BH$_2$N(CH$_3$)$_2$* → N(CH$_3$)$_2$* + BH$_2$* on Mo(110) by optB88-vdW//rev-vdW-DF2 (remark: not checked against measurements) → ΔE$_{rxn}$ (species adsorbed separately) 0.37 eV
monoclinic GaInO$_4$Zn (No. 10), point defect Pt$_{Ga}$, Ga and Zn ordered in rows, charge +2, spin 1/2, about C1 symmetry, nucleus: Pt with 5 O at 1.85 to 2.03 Å, part of the defect and with the most spin by PBEsol on HSE06 geometries → spin density integrated over the atom's Voronoi cell 0.385 electrons
surface reaction AlHBr_ads → AlBr_ads + H_ads on single-crystal W(110) by r2SCAN+rVV10//rev-vdW-DF2 (remark: this method puts whole depositions too far uphill) → ΔE$_{rxn}$ (species adsorbed separately) -0.22 eV
C at the Σ9 (114)[1-10] symmetric tilt grain boundary in fcc Ir, one solute atom per 1.25 nm² by PBEsol (remark: only its sign in r2SCAN was checked against measurements; the parted cell's thin grains changed as it relaxed) → Rice-Wang strengthening energy per solute atom (positive = strengthening, negative = embrittling), solute in its most stable site on either fracture surface -0.92 eV
SrTiO$_3$ perovskite (2 Sc_Ti + 1 O vacancy per 8 f.u.), most stable configuration found, fully relaxed, P1 symmetry, pseudocubic a ≤ b ≤ c, clamped single-domain values at 0 K by PBEsol (remark: the same calculation in r2SCAN+rVV10 missed its lab check; a very soft mode makes the permittivity uncertain along one axis; the cell is polar, so this may be a frozen ferroelectric's response; omits the quantum motion that keeps real SrTiO3 non-polar) → lowest eigenvalue of ε(0) 64.1, middle eigenvalue of ε$_{static}$ 117, static relative permittivity ε$_r$ (maximum principal value) 183
an extra In atom in organosilicate glass (SiCOH) with one methyl group to three Si, charge +1, mean over cells by HSE06 on r2SCAN geometries (remark: not checked against measurements; the glass is a bond-switching model) → barrier to diffuse 10 Å from its lowest-energy site 0.57 eV
amorphous indium zinc oxide with an atomic In:Zn ratio of 1:3, Zn atom (bonded to 4 O; 3.95 Å from the defect) at an O vacancy holding two H (charge 0; as two H on metals; the missing O was bonded to 1 In and 3 Zn; nearest metals Zn at 2.1 Å, Zn at 2.1 Å, Zn at 2.3 Å, In at 2.3 Å and Zn at 3.2 Å) by HSE06 on r2SCAN geometries (remark: such values missed their lab check; a learned potential made the glass) → ⁶⁷Zn NMR quadrupolar coupling parameter C_Q 23.7 MHz
aluminum-doped o-HfO$_2$ (Pbcn), dopant content 6.25% of cation sites, compensating oxygen-vacancy content 1.56% of oxygen sites, polar-phase (001) in-plane lattice, ε$_∥$ = -2%, this phase in its lowest-energy epitaxial orientation, single quasirandom Hf$_{30}$Al$_2$O$_{63}$ supercell by PBEsol (remark: not checked against measurements) → energy difference from the polar Pca2_1 film, E − E$_{film}$(Pca2_1) 18.6 meV per formula unit
the aqueous cleavage of the Si-O bond of Si(OH)F2-OSiH3 (a cluster model of SiO2) by HF2⁻, 3 further explicit waters, etchant at 1 mol/L, associative path by ωB97M-V/SMD//B3LYP-D4 (remark: this method missed its lab check) → gas-phase electronic contribution to ΔG‡ at 25 °C 71.9 kJ mol⁻¹, continuum solvation correction ΔΔG_solv to the free-energy barrier at 25 °C -40.9 kJ mol⁻¹, ΔZPVE term in ΔG‡ (25 °C) -3.9 kJ mol⁻¹, thermal correction to ΔH‡ at 25 °C (ZPE not included) -2.8 kJ mol⁻¹, entropic contribution (−TΔS‡) to the Gibbs free energy of activation at 25 °C 7.1 kJ mol⁻¹
rutile TiO2 with 1 Mg for Ti and 1 O vacancy in 8 formula units, lowest arrangement found, (101) film clamped to the lattice of MoO2, space group P1, the ideal rutile cell's axes by LDA (remark: the same calculation in r2SCAN+rVV10 missed its lab check; for one orientation of the dopants; the cell is polar, so this may be a frozen ferroelectric's response; r2SCAN+rVV10 missed a lab check of how strain shifts anatase's soft mode; undoped rutile TiO2 comes out much too soft) → soft TO mode frequency for E ∥ a 81 cm-1, soft-mode frequency along the b axis 85 cm-1, frequency of the soft mode polarized along c 60 cm-1, soft-mode share of the a-axis lattice permittivity 0.30, fractional soft-mode contribution to ε$_{ion}$ along b 0.24, fraction of the c-axis ionic permittivity due to the soft mode 0.13
diamond cubic Si (No. 227), point defect Au$_{i}$, in the most stable geometry along its diffusion pathway by r2SCAN (remark: this method missed its lab check) → Ω$_{rel}$ for q = +1 with E$_F$ at the valence-band maximum 18.6 Å^3, Ω$_{rel}$ for q = +1 with E$_F$ at the conduction-band minimum 15.8 Å^3
RuO4 adsorbed on amorphous Si3N4 with 4.3 NH2 and 4.3 NH per nm², coverage 0.86 per nm², intact by RPBE-D3//r2SCAN+rVV10 (remark: not checked against measurements; one small patch, and a learned potential made the glass; the surface is metastable, as it has a lower form; a bond of the surface opens) → adsorption energy (negative if bound) -0.77 eV